{"compound": "W(100) slab with a single Sb-for-W substitution at 3.1 Å depth", "method": "BEEF-vdW on rescaled rev-vdW-DF2 geometries", "remark": "the same calculation in rev-vdW-DF2 missed its lab check on pure metals", "substitution energy E_sub with SbH3 gas minus 3/2 H2 as the Sb reservoir and solid W as the W reservoir [eV]": 0.73, "E_seg (vs. equivalent site 4.6 Å deep, negative when this site is preferred) [eV]": -0.49}
{"compound": "B in place of one Ni atom 0.5 Å below the Ni/Si-terminated NiSi(111) surface", "system": "axes b < a < c, B relaxes off the site", "method": "BEEF-vdW on rescaled rev-vdW-DF2 geometries", "remark": "the same calculation in rev-vdW-DF2 missed its lab check on pure metals", "substitution energy of B for Ni (B referenced to gas-phase BH3 minus 3/2 H2, Ni to ferromagnetic bulk Ni) [eV]": 0.85, "E_seg (vs. equivalent site 4.0 Å deep, negative when this site is preferred) [eV]": -0.81}
{"compound": "Ta in place of one Mo atom 1.2 Å below the Si-terminated hexagonal MoSi2(10-11) surface", "method": "BEEF-vdW on rescaled rev-vdW-DF2 geometries", "remark": "the same calculation in rev-vdW-DF2 missed its lab check on pure metals", "substitutional energy of Ta at the Mo site (μ_Ta and μ_Mo from the pure solids) [eV]": 0.20, "E_seg (vs. equivalent site 4.6 Å deep, negative when this site is preferred) [eV]": 0.08}
{"compound": "Cu in place of one Ru atom in the top plane of the Ru(10-10) surface", "method": "RPBE on rescaled rev-vdW-DF2 geometries", "remark": "the same calculation in rev-vdW-DF2 missed its lab check on pure metals", "substitutional energy of Cu at the Ru site (μ_Cu and μ_Ru from the pure solids) [eV]": -0.21, "E_seg (vs. equivalent site 4.6 Å deep, negative when this site is preferred) [eV]": -1.00}
{"compound": "Rh(110) slab with a single Br-for-Rh substitution at 1.2 Å depth", "system": "Br moves off-site on relaxation", "method": "r²SCAN+rVV10 on rescaled rev-vdW-DF2 geometries", "remark": "the same calculation in rev-vdW-DF2 missed its lab check on pure metals", "energy to replace one rhodium atom with bromine, referred to gaseous HBr less half a molecule of H2 and to solid rhodium [eV]": -0.84, "E_seg (vs. equivalent site 5.2 Å deep, negative when this site is preferred) [eV]": -4.11}
{"compound": "Si-terminated ZrSi2(021) slab with Br substituted at one Si site 5.3 Å below the surface", "system": "axes c < a < b", "method": "r²SCAN+rVV10 on rescaled rev-vdW-DF2 geometries", "remark": "the same calculation in rev-vdW-DF2 missed its lab check on pure metals", "energy to replace one silicon atom with bromine, referred to gaseous HBr less half a molecule of H2 and to solid silicon [eV]": 1.80}
{"compound": "Ti-doped stepped Ir(211) (one substitutional dopant in the top plane)", "method": "r²SCAN+rVV10 on rescaled rev-vdW-DF2 geometries", "remark": "the same calculation in rev-vdW-DF2 missed its lab check on pure metals", "substitutional energy of Ti at the Ir site (μ_Ti and μ_Ir from the pure solids) [eV]": -2.68, "E_seg (vs. equivalent site 4.6 Å deep, negative when this site is preferred) [eV]": 0.03}
{"compound": "Si-terminated TaSi2(10-12) slab with S substituted at one Si site 4.2 Å below the surface", "method": "RPBE on rescaled rev-vdW-DF2 geometries", "remark": "the same calculation in rev-vdW-DF2 missed its lab check on pure metals", "ΔE for host + H2S(g) → host with S replacing one Si + H2(g) + Si(s) [eV]": 1.24}
{"compound": "Al-terminated RuAl(100) slab with Cl substituted at one Al site 2.8 Å below the surface", "method": "RPBE on rescaled rev-vdW-DF2 geometries", "remark": "the same calculation in rev-vdW-DF2 missed its lab check on pure metals", "energy to replace one aluminum atom with chlorine, referred to gaseous HCl less half a molecule of H2 and to solid aluminum [eV]": 5.13, "E_seg (vs. equivalent site 5.8 Å deep, negative when this site is preferred) [eV]": -0.30}
{"compound": "single Ru-for-Al substitution in the terminating Al plane of Al3Ta(110)", "method": "RPBE on rescaled rev-vdW-DF2 geometries", "remark": "the same calculation in rev-vdW-DF2 missed its lab check on pure metals", "substitutional energy of Ru at the Al site (μ_Ru and μ_Al from the pure solids) [eV]": 0.85, "E_seg (vs. equivalent site 5.3 Å deep, negative when this site is preferred) [eV]": 0.22}
{"compound": "Mo(110) slab with a single Cl-for-Mo substitution at 4.4 Å depth", "method": "rev-vdW-DF2", "remark": "this method missed its lab check on pure metals", "energy to replace one molybdenum atom with chlorine, referred to gaseous HCl less half a molecule of H2 and to solid molybdenum [eV]": 3.48}
{"compound": "substitutional P on one Si site 2.5 Å below the Si-terminated (112) surface of tetragonal WSi2", "method": "RPBE on rescaled rev-vdW-DF2 geometries", "remark": "the same calculation in rev-vdW-DF2 missed its lab check on pure metals", "substitution energy E_sub with PH3 gas minus 3/2 H2 as the P reservoir and solid Si as the Si reservoir [eV]": 0.23, "E_seg (vs. equivalent site 4.4 Å deep, negative when this site is preferred) [eV]": -0.01}
{"compound": "Si in place of one Ti atom 1.0 Å below the Si-terminated C54-TiSi2(111) surface", "system": "indexed with a < b < c", "method": "RPBE on rescaled rev-vdW-DF2 geometries", "remark": "the same calculation in rev-vdW-DF2 missed its lab check on pure metals; the clean surface is partly reconstructed; a whole plane shifted sideways, so it may depend on the slab's size", "substitutional energy of Si at the Ti site (μ_Si and μ_Ti from the pure solids) [eV]": 2.55, "E_seg (vs. equivalent site 4.7 Å deep, negative when this site is preferred) [eV]": -1.40}
{"compound": "substitutional Sn at the Al site 4.3 Å below the Al/Rh-terminated RhAl(110) surface", "method": "RPBE on rescaled rev-vdW-DF2 geometries", "remark": "the same calculation in rev-vdW-DF2 missed its lab check on pure metals", "E_f(Sn_Al) with μ_Sn from solid α-Sn and μ_Al from solid Al [eV]": 2.16}
{"compound": "single Cu-for-Ni substitution in the outermost atomic layer of the Ni-terminated (100) facet of δ-Ni2Si", "system": "indexed with b < a < c", "method": "BEEF-vdW on rescaled rev-vdW-DF2 geometries", "remark": "the same calculation in rev-vdW-DF2 missed its lab check on pure metals; the clean slab may be magnetic", "formation energy of substitutional Cu on the Ni site, referenced to solid Cu and ferromagnetic solid Ni [eV]": 0.16}
{"compound": "Si on W's site in amorphous W4N", "system": "mean over sites", "method": "PBEsol on r²SCAN geometries", "remark": "not checked against measurements; a learned potential made the glass", "formation energy of the substitutional atom, bulk Si and W references [eV]": -0.64}